SnAlBa₆Sb (#174) / PET-OMat-S (machine-learned potential) / elastic constant C44 13.97 GPa / Poisson's ratio (Voigt–Reuss–Hill average) 0.285 / speed of sound (longitudinal, polycrystalline) 2.772 km/s / transverse sound velocity vt of the polycrystalline aggregate 1.520 km/s / ΘD (elastic) 142.4 K
SnBeNa₂P₂ (#156), on the lattice of Na2BeGeP2 / SevenNet-l3i5 (machine-learned potential) / elastic constant C44 13.53 GPa / Poisson's ratio (Voigt–Reuss–Hill average) 0.331 / speed of sound (longitudinal, polycrystalline) 5.346 km/s / transverse sound velocity vt of the polycrystalline aggregate 2.688 km/s / ΘD (elastic) 332.6 K
Pd5Pt (P-62m), on the lattice of Pd5Ni / EAM (force field) / elastic constant C44 48.65 GPa / Poisson's ratio (Voigt–Reuss–Hill average) 0.378 / speed of sound (longitudinal, polycrystalline) 4.829 km/s / transverse sound velocity vt of the polycrystalline aggregate 2.139 km/s / ΘD (elastic) 295.8 K
BiNaK₂ (#194) / DFT (PBEsol) / elastic constant C44 7.28 GPa / Poisson's ratio (Voigt–Reuss–Hill average) 0.233 / speed of sound (longitudinal, polycrystalline) 2.767 km/s / transverse sound velocity vt of the polycrystalline aggregate 1.633 km/s / ΘD (elastic) 159.1 K
Au₃CuHf₄Ge₈ (#121) / PET-OMat-S (machine-learned potential) / elastic constant C44 57.59 GPa / Poisson's ratio (Voigt–Reuss–Hill average) 0.308 / speed of sound (longitudinal, polycrystalline) 3.914 km/s / transverse sound velocity vt of the polycrystalline aggregate 2.060 km/s / ΘD (elastic) 262.9 K
Sc₂MgO (#166) / SevenNet-l3i5 (machine-learned potential) / elastic constant C44 41.57 GPa / Poisson's ratio (Voigt–Reuss–Hill average) 0.318 / speed of sound (longitudinal, polycrystalline) 7.551 km/s / transverse sound velocity vt of the polycrystalline aggregate 3.902 km/s / ΘD (elastic) 503.1 K
BaPbCl (R-3m) / rev-vdW-DF2 / elastic constant C44 19.95 GPa / Poisson's ratio (Voigt–Reuss–Hill average) 0.306
Mn3Co4Pb (P4/mmm) / SevenNet-l3i5 (machine-learned potential) (remark: doubtful: it relaxed to a cell whose proportions differ from the given one's by over 8%) / elastic constant C44 123.3 GPa / Poisson's ratio (Voigt–Reuss–Hill average) 0.315 / speed of sound (longitudinal, polycrystalline) 4.625 km/s / transverse sound velocity vt of the polycrystalline aggregate 2.405 km/s / ΘD (elastic) 338.3 K
GaIn₄Sb₅ (#82) / PET-OMat-S (machine-learned potential) / elastic constant C44 25.61 GPa / Poisson's ratio (Voigt–Reuss–Hill average) 0.289 / empirically estimated Vickers hardness 2.807 GPa / speed of sound (longitudinal, polycrystalline) 3.412 km/s / transverse sound velocity vt of the polycrystalline aggregate 1.860 km/s / ΘD (elastic) 188.5 K
SnGeSe4 (P-42c) / MACE-MPA-0 (machine-learned potential) / elastic constant C44 13.65 GPa / Poisson's ratio (Voigt–Reuss–Hill average) 0.297 / speed of sound (longitudinal, polycrystalline) 2.552 km/s / transverse sound velocity vt of the polycrystalline aggregate 1.371 km/s / ΘD (elastic) 145.7 K
AlMg₄Se₅ (#139) / PET-OMAD-S (machine-learned potential) / elastic constant C44 37.00 GPa / Poisson's ratio (Voigt–Reuss–Hill average) 0.232 / speed of sound (longitudinal, polycrystalline) 5.172 km/s / transverse sound velocity vt of the polycrystalline aggregate 3.056 km/s / ΘD (elastic) 371.0 K
RbIF₆ (#166) / PET-MAD-S 1.6 (machine-learned potential) / elastic constant C44 5.90 GPa / Poisson's ratio (Voigt–Reuss–Hill average) 0.262 / speed of sound (longitudinal, polycrystalline) 2.824 km/s / transverse sound velocity vt of the polycrystalline aggregate 1.605 km/s / ΘD (elastic) 204.4 K
Zn₃Hg₃Se₅Te (#156) / SevenNet-l3i5 (machine-learned potential) / elastic constant C44 13.37 GPa / Poisson's ratio (Voigt–Reuss–Hill average) 0.349 / speed of sound (longitudinal, polycrystalline) 3.175 km/s / transverse sound velocity vt of the polycrystalline aggregate 1.528 km/s / ΘD (elastic) 168.2 K
BiSnCsBr₆ (#149) / PET-OMat-S (machine-learned potential) / elastic constant C44 3.49 GPa / Poisson's ratio (Voigt–Reuss–Hill average) 0.358 / speed of sound (longitudinal, polycrystalline) 1.792 km/s / transverse sound velocity vt of the polycrystalline aggregate 0.843 km/s / ΘD (elastic) 78.87 K
W₈Nb (#139) / GFN1-xTB (tight binding) / elastic constant C44 187.3 GPa / Poisson's ratio (Voigt–Reuss–Hill average) 0.289 / speed of sound (longitudinal, polycrystalline) 5.339 km/s / transverse sound velocity vt of the polycrystalline aggregate 2.907 km/s / ΘD (elastic) 377.3 K
Al₂Sc₂YN₅ (#160) / PET-OMAD-S (machine-learned potential) / elastic constant C44 121.6 GPa / Poisson's ratio (Voigt–Reuss–Hill average) 0.225 / speed of sound (longitudinal, polycrystalline) 9.003 km/s / transverse sound velocity vt of the polycrystalline aggregate 5.364 km/s / ΘD (elastic) 804.6 K